Calculated properties

Calculations on the gas-phase protolysis WO(OH)Cl3 + H2O → WO(OH)2Cl2 + HCl with ωB97M-V//ωB97X-D3(BJ) (remark: this method missed its lab check on activation energies) yield an activation enthalpy at 298 K relative to the separated reactants on the singlet surface of -4.7 kJ/mol.

With PBEsol on HSE06 geometries, we obtain for the Ca_Hf–Si_Hf center in m-HfO2 (charge -1, spin 1/2, about C1 symmetry, nucleus: O with 1 O at 2.10 Å and 3 Hf at 2.10 to 2.15 Å, 2.1 Å from the atom with the most spin) (remark: this charge is never the stable one) a ¹⁷O hyperfine coupling (Axx + Ayy + Azz)/3 of -55.4 MHz, an anisotropic ¹⁷O hyperfine coupling constant b (A∥ = a + 2b) of -70.0 MHz, a ¹⁷O nuclear quadrupole coupling e²Qq/h of -5.65 MHz and a ∫(ρ↑ − ρ↓) dV over the atom's Voronoi cell of 0.438 electrons.

With r2SCAN+rVV10, we obtain for the etch step (*O)SiF2(CH3) + HF(g) + H2O(g) → *OH + H2O(g) + SiF3(CH3)(g) (HF breaking the last Si-O back bond, with H2O as the proton's relay) on α-cristobalite SiO2(101) with 4.9 single silanols per nm² (1.63 nm² cell) a top of the slab's occupied states relative to vacuum at the end of the step, with any evolved gas removed of -8.08 eV, a lowest unoccupied energy level of the slab relative to vacuum after the reaction step and removal of any gaseous product of -1.50 eV and a Δμ⊥ per cell (outward positive, post-step minus pre-step surface, any gas product gone) of -0.03 e Å.

With RPBE//rev-vdW-DF2, we obtain for CHCHCCHCHC_ads on rhodium (100) (remark: the same calculation in rev-vdW-DF2 missed its lab check) a reaction energy of formation from gaseous CH4 and gaseous H2 of 7.33 eV.

With HSE06 on r2SCAN geometries, we obtain for an O atom (bonded to 3 Ga; 2.67 Å from the defect) at an O vacancy holding one H (charge +1; as H on metal; the missing O was bonded to 3 Ga; nearest metals Ga at 1.8 Å, Ga at 2.0 Å, Ga at 2.1 Å, Ga at 3.1 Å and Ga at 3.6 Å) in amorphous In-Ga mixed oxide with a molar In-to-Ga ratio of 1:5 (remark: such values missed their lab check; a learned potential made the glass) a ¹⁷O NMR quadrupolar coupling parameter C_Q of 5.68 MHz.

With rev-vdW-DF2//r2SCAN+rVV10, we obtain for bare Ru(10-10) following iodine adsorption, 6.5 × 10¹⁴ cm⁻² I added (surface unit cell of 0.92 nm²) (remark: its electronic state is in doubt; r2SCAN+rVV10 missed its lab check on level shifts; r2SCAN+rVV10's magnetism here may be an artefact) a Φ of 4.31 eV and a change in work function from the unmodified surface of -0.71 eV.

Calculations on the I_Ge defect in diamond-cubic Ge (in the q = +1 charge state) with DFT (r2SCAN) (remark: rough, as its electronic state depends on the k-points) yield an I off-centering distance d_off of 0.06 Å.

With DFT (r2SCAN), we obtain for the O_N–O_N center in wurtzite AlN (P6_3mc) (charge 0, C1 symmetry, atom: the defect's O with the shorter distance to its nearest Al, with 3 Al as neighbours) a highest local vibrational mode (LVM) frequency with only this atom allowed to move of 628 cm^-1, a second-highest vibrational wavenumber from the single-atom partial Hessian (all other atoms frozen) of 608 cm^-1 and an Einstein wavenumber along the softest principal axis (all other atoms fixed) of 355 cm^-1.